Simulation summary

r2SCAN gives Y4Ni2AlGe4 [C2/m] an average Y Bader charge of 1.60 e, an average Ni Bader charge of -0.60 e, an average Al Bader charge of -0.03 e and an average Ge Bader charge of -1.29 e.